First-principles data

Calculations on the (110) surface of MgLaCuZn in F-43m (4.9 Å film) with PBEsol yield a calculated band gap of 0.0 eV.